TaRuSb (space group F-43m), gap: G0W0, wavelength: 365, period: 100, width: 30, height: 150 | r²SCAN with the gap of G0W0@r²SCAN, with independent particles | Re(ñ) of the film at 365 nm: 3.50 | imaginary refractive index k of the film at 365 nm: 2.88
AlYCa3GeTe2O14 (space group C2/m, #12), start: r²SCAN, carriers: holes | G0W0@r²SCAN, with spin-orbit coupling where it matters, at 300 K | hole DOS effective mass (G0W0): 3.55 m_e
BeZnAs2 (space group Pca21) | HSEsol | net magnetization: 0.00 μ_B/atom
ordered ScSe0.25S0.75 (space group Pm-3m, #221) | r²SCAN | mean atomic volume: 18.4 Å³ per atom
Co20MoTa2B6 (space group Fm-3m, #225) | r²SCAN | mean atomic volume: 10.0 Å³ per atom
ThRa6O8 (space group Fm-3m, #225) | HSE | calculated Eg: 3.57 eV
AgAlGeSe4 (space group I-4) | r²SCAN+rVV10 | K0: 40 GPa
BeZnTe2 (space group Pna21, #33) | r²SCAN+rVV10 | shear modulus G: 33 GPa | elastic modulus: 82 GPa